At the harmonic transition-state theory on optB88-vdW//rev-vdW-DF2 level, the reaction Ru(CH2CHCHCH2)(PhEt)* → Ru(CH2CHCHCH)(PhEt)* + H* on Ru(0001) precovered with 7.5 CO per nm² (1.59 nm² cell, PhEt: ethylbenzene) (remark: the same calculation in rev-vdW-DF2 missed its lab check on clean surfaces' barriers; may be too fast, as any rise to the separated fragments isn't counted) shows a log₁₀ of the reaction probability per gas-surface collision at 300 °C, without blocking by the layer of 0.0.

According to harmonic transition-state theory on rev-vdW-DF2, bond scission in (CH3)2NNH2* to give N(CH3)2* and NH2* on Mo(110) with a pre-existing C6H6 adlayer of density 1.7 nm⁻² (surface cell area 1.75 nm²) (remark: this method missed its lab check on clean surfaces' barriers; any barrier to entering the layer is left out; may be too fast, as any rise to the separated fragments isn't counted) has a log₁₀ of the reaction probability per gas-surface collision at 300 °C, without blocking by the layer of 0.0.